DFT results

| formula | space group | functional | result |
|---|---|---|---|
| MgSc2O4 | Fd-3m, cubic | r²SCAN | Mg–O nearest-neighbor distance 2.03 Å; Sc–O nearest-neighbor distance 2.11 Å |
| orthorhombic antiperovskite Ca3PN | - | r²SCAN | Ca–N nearest-neighbor distance 2.39 Å; Ca–P nearest-neighbor distance 2.93 Å |